Calculated properties

Within DFT-PBEsol, the (100) surface of Y2Pd2Al (space group P4/mbm) (11.1 Å film) is found to have an electron work function of 3.2 eV. Nb₅V (010) (space group C2/m) (13.6 Å thick film) was studied in optB88-vdW, where its electron work function equals 4.9 eV. Within DFT (LDA), the (111) surface of L12 Pt3Sn (space group Pm-3m) (11.6 Å film) is found to have an electron work function of 5.5 eV. A (10-11)-oriented slab of iron monostannide (FeSn) (~8 Å thick, outermost Sn replaced by Pb) was studied in DFT-HSE06 (remark: doubtful), where its electron work function equals 4.1 eV. A (010)-oriented slab of ScAsTe (film thickness ~8 Å, plane indexed on the ordered lattice, Bi replacing the outermost As atoms) was studied in HSEsol (remark: doubtful: this k-mesh is coarse for a metal), where its electron work function equals 4.4 eV. Within BEEF-vdW, the (001) surface of YZn3 (space group Pnma) (5.0 Å film) is found to have an electron work function of 3.4 eV. The (100) surface of Ni6SbTe2 (space group I4mm) (7.5 Å film) was studied in DFT-HSE06, where its electron work function equals 4.7 eV. An atomically thin sheet of V₂MoSe₆ (space group C2/m) (1 monolayer) was studied in rVV10, where its electron work function equals 5.3 eV. A (0001)-oriented slab of Sc₃Rh₂ (~11 Å thick, outermost Sc replaced by Hf) was studied in DFT (LDA), where its electron work function equals 3.2 eV. The (10-10) surface of CuAuO2 (space group P63/mmc) (12.9 Å film) was studied in DFT-PBEsol (remark: doubtful), where its electron work function equals 5.9 eV. Ru₂NiAl₃ (110) (space group P4/mmm) (8.4 Å thick film) was studied in DFT-HSE06, where its electron work function equals 4.8 eV. A (010)-oriented slab of Ba₂InPbP (film thickness ~10 Å, plane indexed on the ordered lattice, Ga replacing the outermost In atoms) was studied in vdW-DF-C09, where its electron work function equals 2.8 eV.